DFT results

According to DFT-LDA, Ba2AuO4 (I4/mmm) (remark: doubtful: it includes the strain energy of another functional's geometry) has an E$_{f}$ of -1.9 eV/atom. According to r²SCAN, Al substituting for Ga (next to 1 Ga and 3 Se) in a sheet of Ga3TeSeS (1 in 18) has a lattice constant a of 3.831 Å, a b-axis lattice constant of 19.79 Å, a vertical distance between the top and bottom atoms of 4.946 Å, a mean dopant–neighbour distance over the 4 closest atoms of 2.464 Å and an areal strain based on area per atom of -0.016 %. According to HSE, LaPdGa (P-6m2) has a density of electronic states g(E) within roughly 0.4 eV on either side of the Fermi level of 0.613 states/eV per atom. According to GGA-PBEsol, the tetragonal Ag$_{2}$Pd(001) surface (I4/mmm) (11.8 Å film) has a surface energy of 1.2 J m-2. According to GGA-PBEsol, Y5Ru4Ni (P4/mmm) (remark: without LO-TO splitting) has an ω$_{max}$(Γ) of 223 cm^-1. According to r²SCAN, Te substituting for B (site 2 of 3) in hP12-WB2 (P63/mmc) (1 in 32) has a substitution energy E$_{sub}$ of 10.6 eV. At the SG4 level, trigonal As$_{2}$CaCu$_{2}$Sr (P$\bar{3}$m1) (remark: doubtful: it includes the strain energy of another functional's geometry) shows an E$_{f}$ of -0.8 eV/atom. At the GGA-PBEsol level, a (10-10) film of GaLaRh (about 12 Å thick (on the ordered crystal's own axes), with Zr for the outermost La) shows a density of electronic states g(E) within roughly 0.2 eV on either side of the Fermi level of 0.675 states/eV per atom. At the r²SCAN level, Li4Hf3TiRh4Pb4 (P-43m) shows an E$_{f}$ of -0.5 eV/atom. According to HSE03, monoclinic Nb$_{5}$Te (C2/m) has a density of electronic states g(E) within roughly 0.4 eV on either side of the Fermi level of 0.589 states/eV per atom. At the r²SCAN level, tetragonal Cl$_{6}$Rb$_{2}$Te (I4/m) shows a CBM effective mass of 0.61 m_e. According to r²SCAN, S substituting for Se in Y2TeSe (P63/mmc) (1 in 8) has a lattice constant a of 4.139 Å, a c-axis length of 14.18 Å, a mean dopant–neighbour distance over the 6 closest atoms of 2.720 Å and a per-atom volume change ΔV/V$_{0}$ of -0.690 %. At the HISS level, the (010) surface of WMoGe2Si2 (Amm2) (4.6 Å film) shows an E$_{vac}$ − E$_{F}$ of 4.6 eV. At the r²SCAN level, the (111) surface of Cs2WBr6 (Fm-3m) (6.1 Å film) shows an average nearest-neighbour interatomic distance of 2.799 Å, a film thickness t from the outermost nuclear positions of 2.933 Å and a shortest nearest-neighbor distance of 2.538 Å. At the DFT-LDA level, a sheet of monoclinic MoS$_{2}$Te$_{2}$W (Pm) (2 layers) (remark: doubtful) shows an electron affinity of 5.2 eV. According to HSE06+D3(BJ), TiTe (P4/nmm) has a density of electronic states g(E) within roughly 0.2 eV on either side of the Fermi level of 0.400 states/eV per atom and an avg. Fermi velocity v$_{F}$ of 2.896 10⁵ m/s.